DFT results

Task: estimate the r2SCAN ΔSCF on r2SCAN+rVV10 geometries result for a C atom (bonded to 2 H, O and C; one of 3 alike) of intact adsorbed (3-aminopropyl)triethoxysilane on hydroxylated monoclinic HfO2(-111), with 2.3 terminal OH and 2.3 bridging OH per nm² (coverage 0.76 per nm²) (remark: not checked against measurements; partly dissociated, with a bond stretched by over 18%; a bond of the surface opens).
Answer: core-level C 1s binding-energy shift (relative to C bonded to 2 H, O and C in gaseous APTES) -0.60 eV and initial-state part of the C 1s shift (relative to C bonded to 2 H, O and C in gaseous APTES) 0.61 eV

Task: estimate the r2SCAN+rVV10//rev-vdW-DF2 result for an adlayer of atomic N on Al/Cu-terminated η2-CuAl(001) (axes b < c < a) (1.23 nm² cell) (remark: not checked against measurements; the surface itself rearranges; lies above a mixture of thinner and denser layers in rev-vdW-DF2).
Answer: mean formation energy per adsorbate (2.4 per nm², against N2(g)) -0.68 eV, mean formation energy per adsorbate (4.1 per nm², against N2(g)) -0.73 eV and mean formation energy per adsorbate (6.5 per nm², against N2(g)) -0.84 eV

Task: estimate the rev-vdW-DF2//r2SCAN+rVV10 result for the reaction O-H* + ZnMe2 → O-ZnMe* + CH4 (first ligand exchange) on hydroxylated rutile SnO2(110), with 4.7 terminal OH and 4.7 bridging OH per nm² (1.29 nm² cell) (remark: not checked against measurements; sensitive to the slab's thickness).
Answer: adsorption energy before reaction (negative if bound) -0.31 eV, reaction energy (from the separated reactants to the separated products) -1.41 eV, reaction energy (from the separated reactants to the adsorbed products, before desorption) -1.51 eV and desorption energy of the gaseous product 0.10 eV

Task: estimate the LAK on r2SCAN geometries result for the 3C polytype of SiC (F-43m) with beryllium substituting for 3.12% of the silicon at a dopant density of 1.5×10²¹ cm⁻³ (periodic array of neutral dopants, at the undoped r2SCAN lattice, site symmetry 3m, no spin-orbit coupling) (remark: the same calculation in HSE06 missed its lab check; another form is close in energy, and other methods may prefer it).
Answer: computed change in the band gap on doping (between the host-like band edges) 0.033 eV